Computed values

BuSH adsorbed on Ru(0001), with a full layer of H in fcc hollows, 0.99 intact molecules per nm²
functional: r²SCAN+rVV10
shortest nonbonded S···Ru distance between adsorbate S and surface Ru: 3.35 Å